Simulation summary

| Compound | Symmetry | Case | Theory | Remark | Result |
|---|---|---|---|---|---|
| F diffusion along the Ru(0001)/Ti-terminated TiN(111) coincidence interface | - | domain-matched at 16:13 surface unit cells, 13.9° twist, TiN carrying strains of 0.3% and 0.3% | PBEsol | the same calculation in r2SCAN missed its lab check; an idealized interface | relative stability of substitutional F (energy above the lowest-energy F state there) 0.87 eV; energy of substitutional F paired with an Ru-site vacancy, relative to the lowest-energy F state there 1.53 eV; energy of interstitial F above the most favourable F configuration there 0.00 eV |
| formation of YCl2 and SiCl4 from YCl3 and SiCl3 via gas-phase abstraction | - | - | PBE0-D3(BJ)//ωB97X-D3(BJ) | the same calculation in ωB97M-V missed its lab check on activation energies; the saddle lies below the separated products | ΔH‡(298 K) relative to separated reactants on the doublet surface -42.5 kJ mol⁻¹ |
| m-zirconia | - | C-for-O substitution, 3-fold Zr-coordinated O site, mean distance 2.09 Å, total magnetic moment 2 μB for q = +2 and 1 μB for q = +1, metastable configuration for q = +1 | HSE06 | one charge is never the lowest (negative U); the spin is unsure; such values missed their lab check | full width at half maximum of the emission band at 0 K for electron capture at charge +2 0.53 eV |
| wurtzite AlN with Ca on 16.7% of the cation sites and Hf on 16.7% of the cation sites | - | (0001) film at 0% biaxial strain, one quasi-random Al32Ca8Hf8N48 cell, uniform polarization reversal through the layered hexagonal structure | r2SCAN+rVV10 | this method missed its lab check; real films switch at far lower fields | intrinsic E_c from the steepest slope of the path (forward) 27.7 MV/cm; intrinsic coercive field for backward switching, from the steepest slope of the energy path 27.8 MV/cm |
| first TS of Sc-N cleavage (ScN cluster model ScCl2(H2O)-NHSc(OH)2(H2O), etching species F⁻, aqueous) | - | 3 further explicit waters, etchant at 1 mol/L, a path on which the metal first binds the new group; at this point: Sc-F forms | ωB97M-V/SMD//B3LYP-D4 | - | Sc-N WBO (bond to leaving group) 0.50; IAO-derived charge of the scandium center 1.18 e; leaving N atom charge (IAO) -1.01 e; Wiberg index for the partially formed Sc-F bond 0.09 |
| NaCl (sodium chloride) | No. 225 | tensile axis ∥ [100], all other σ_ij = 0 | r2SCAN | past the first instability in r2SCAN | σ_true (tension, ε = 10.6%) 3.00 GPa; σ_true (tension, ε = 11.2%) 3.06 GPa; σ_true (tension, ε = 11.9%) 3.11 GPa; σ_true (tension, ε = 12.5%) 3.15 GPa; σ_true (tension, ε = 13.1%) 3.19 GPa; σ_true (tension, ε = 13.8%) 3.19 GPa |
| Ta2N | P-3m1 | free-standing 0.98 nm thick (0001) film, 6 atomic layers, both faces Ta-terminated and cut 1.26 Å above the next N layer | PBEsol on rescaled r2SCAN geometries | this method missed its lab check on elements' work functions | work function Φ 4.98 eV |
| antipolar orthorhombic (Pbca) Hf0.5Zr0.5O2 with Lu on 6.25% of the cation sites and compensating vacancies on 1.56% of the O sites | - | clamped to the polar phase's (111) plane at 0% biaxial strain, in its own lowest orientation, one quasi-random Hf15Zr15Lu2O63 cell | LDA | not checked against measurements | shortest lattice parameter of the pseudocubic cell 4.984 Å; second-longest pseudocubic lattice parameter 5.044 Å; maximum pseudocubic lattice parameter 5.197 Å |
| Pt(MeCp)Me3 adsorbed on bare β-Si3N4(0001) | - | coverage 0.67 per nm², intact | r2SCAN+rVV10 | not checked against measurements; partly dissociated, with a bond stretched by over 18%; the surface is metastable, as it has a lower form; at best metastable, as a reacted form is lower in r2SCAN+rVV10 | electronic adsorption energy ΔE_ads, exothermic negative -2.41 eV |
| SiF/Rh(100) adsorption system | - | - | RPBE//rev-vdW-DF2 | the same calculation in rev-vdW-DF2 missed its lab check | formation energy relative to HF(g), SiH4(g) and H2(g) -3.28 eV |
| wurtzite aluminum nitride | - | Cl-for-N substitution, N↑ − N↓ equivalent to 0 μB at q = 0 and 1 μB at q = -1 | DD-r2SCAN | - | ΔQ (0/-1) 1.45 amu^½ Å; max. atomic displacement, 0/-1 0.15 Å |
| near-interface Si dangling bond with three N back-bonds at Si3N4/GaN(1-100) | - | z = 5.0 Å into amorphous Si3N4, with z = 0 at interface 2 | HSE06 | one site in one model; one charge is only metastable; this method missed its lab check; includes rebonding | vertical trap level above E_V of GaN, charge state 0 → +1 1.98 eV; Franck-Condon relaxation energy in charge state +1 after the vertical transition from 0 1.61 eV; ΔQ (+1/0) 7.3 amu^½ Å |
| a rearranged form of fluorinated wurtzite ZnO(10-10), with F, after adsorbing 4.5 HF per nm² | - | 1.34 nm² cell | r2SCAN+rVV10 | a rebuilt layer, which a real surface needn't reach; from a provisional projection | average F-Zn ICOHP for added F bonded to 3 Zn (at least one of them more than 0.6 Å above the F) -0.94 eV; mean ICOBI per F–Zn bond for added F coordinated to 3 Zn and lying more than 0.6 Å below at least one of them 0.11 |
| product complex for the gas-phase ligand-exchange reaction MoO2F2 + TiCl4 → MoO2ClF + TiCl3F | - | singlet spin state | ωB97X-D3(BJ) | - | Ti-F internuclear distance for the bond formed in going from reactants to products 2.10 Å; bond order (Mayer) of the Ti–F bond formed on going from reactants to products 0.32 |
| adsorbate-free W(110) | - | band of the C-C stretch of CH bonded to two C and W (mixed with the bend of CH bonded to two C and W; bend of CH bonded to two C and two W; the 3rd highest in wavenumber of 3 such; one mode per cell) at the reacting site after the step aniline → NHPh* + H* (aniline dissociates at a bond to H), 1.1 nm² supercell | r2SCAN+rVV10 | not checked against measurements; the product may have lower forms | infrared band strength per cell for out-of-plane polarisation 0.8 km/mol |
| Pt2Al3 | P-3m1 | N at a vacancy of Pt near Pt on Al's site, replacing one 2d Al atom | RPBE | not checked against measurements; a lower pair with a displaced host atom isn't counted | formation energy above that of the most favorable N site, at the Pt-rich extreme where the formation energy of a native defect falls to zero 0.18 eV; formation energy above that of the most favorable N site, at the Al-rich extreme where the formation energy of a native defect falls to zero 3.54 eV; E_f − E_f,min for N sites at mid-range chemical potentials 1.59 eV |
| missing oxygen atom near the interface of o-Hf0.5Zr0.5O2(100) on a-Al2O3 | - | site in the amorphous Al2O3 film, 5.1 Å off interface 1, CN = 3 (Al) | HISS | one site in one model; shallow levels aren't counted; a nearby site is lower; a lower state of another sort isn't counted; a lower structure may be missing | lowest-energy charge state with the Fermi level at the valence-band maximum of orthorhombic Hf0.5Zr0.5O2 2 e; stable charge state with the Fermi level at the CBM of orthorhombic Hf0.5Zr0.5O2 0.00 e |
| ZB AlN containing 8.33% gallium and 8.33% gadolinium (cation basis) | - | no applied stress, one SQS realization with cell contents Al40Ga4Gd4N48 | LDA | not checked against measurements | unit-cell edge length a 4.426 Å |
| a single Ni adatom on graphene under 1.5% of biaxial tension | - | - | PBEsol | the same calculation in r2SCAN+rVV10 missed its lab check on metal adatoms | energy change on adsorbing an isolated atom on the surface (negative if bound) -2.274 eV |
| gaseous SnCp2 | - | name: bis(cyclopentadienyl)tin | binary-encounter-Bethe (BEB) theory on G0W0 levels//ωB97X-D3(BJ) | not checked against measurements | Maxwellian electron-impact ionization rate coefficient at T_e = 2 eV 1.8e-15 m³/s; Maxwellian electron-impact ionization rate coefficient at T_e = 3 eV 1.1e-14 m³/s; Maxwellian electron-impact ionization rate coefficient at T_e = 5 eV 5.5e-14 m³/s; Maxwellian electron-impact ionization rate coefficient at T_e = 10 eV 2.4e-13 m³/s |
| amorphous Ga2O3 | - | O atom (bonded to 3 Ga; 2.77 Å from the defect) at an O vacancy with one H 3.0 Å away (charge -1; as H on metal; the missing O was bonded to 3 Ga; the metals nearest to the vacant site are Ga at 1.0 Å, Ga at 1.8 Å, Ga at 2.5 Å, Ga at 3.0 Å and Ga at 3.2 Å) | HSE06 on r2SCAN geometries | such values missed their lab check; a learned potential made the glass; metals trap two of the electrons; includes a lasting rearrangement of the glass | ¹⁷O quadrupolar coupling constant C_Q 4.83 MHz |
| TaSi2 | P6222 | Cd on Ta's site | RPBE on r2SCAN geometries | not checked against measurements | solution energy of Cd relative to bulk Cd and bulk Ta 4.42 eV |
| BAs | F-43m | interstitial Be at the As core of the 90° Shockley partial, Burgers vector 1/6⟨112⟩, line along ⟨110⟩, glide plane (111), core structure: glide set, with the double-period reconstruction, one defect per 13.5 Å of line | dielectric-dependent r2SCAN hybrid on r2SCAN geometries | the same calculation in r2SCAN missed its lab check in Si; the core shifts or is rebuilt, so it depends on the defects' spacing; includes the potential of a charged line, which depends on the cell | dislocation binding energy (positive = attractive), E_F at 46% of the gap above the VBM, charge -2 at the core and +2 in the bulk 4.09 eV |
| the reaction CH3CH2OH* → CH3CHOH* + H* on Ru(0001) precovered with 0.6 cymene per nm² | - | 1.59 nm² cell, cymene: p-cymene | r2SCAN+rVV10//rev-vdW-DF2 | the same calculation in rev-vdW-DF2 missed its lab check on clean surfaces' barriers; any barrier to entering the layer is left out | E_TS − E(gas-phase reactant) -0.27 eV |